DFT results

| formula | system | functional | remark | result |
|---|---|---|---|---|
| the gas-phase dissociative ionization e⁻ + Sn(allyl)Me3 → Sn(allyl)Me2 + CH3⁺ + 2 e⁻ | - | ωB97M-V//ωB97X-D3(BJ) | not checked against measurements | thermodynamic threshold energy at 0 K 12.69 eV |
| diamond cubic Si | pair made of a substitutional N atom and a substitutional B atom, charge -1, spin 1/2, about C3v symmetry, nucleus: Si with 4 Si at 2.36 Å, 5.59 Å from the atom with the most spin, mean of 3 alike | HSE | sensitive to the k-mesh; the isotropic part lacks core polarization | ²⁹Si Fermi contact term -29.1 MHz; ²⁹Si dipolar hyperfine coupling T (A∥ = a_iso + 2T) -1.56 MHz |
| isolated slab with 6 metal-atom layers built from bulk P42/nmc HfO2 in the (110) orientation | indexed to lattice parameters 3.6, 3.6 and 5.2 Å, clean slab with relaxed in-plane lattice vectors, no symmetry breaking allowed, areas of the bulk-truncated slab | r2SCAN+rVV10 | not checked against measurements; keeps its phase only while its symmetry is held | mean cation Bader charge Q_B in cation layer 1 from the surface, averaged over the upper and lower faces 2.59 e; mean cation Bader charge Q_B in cation layer 2 from the surface, averaged over the upper and lower faces 2.66 e; mean cation Bader charge Q_B in cation layer 3 from the surface, averaged over the upper and lower faces 2.67 e |
| initially bare Ni(111), after adsorbing 19.2 Cl per nm² | removal of one surface atom as Ni(g), 0.62 nm² cell | r2SCAN+rVV10 | not checked against measurements; a lower structure may exist; a rebuilt layer, which a real surface needn't reach; an upper bound | energy required for removal at the least strongly held site found, any ligands being taken from the surface 4.89 eV |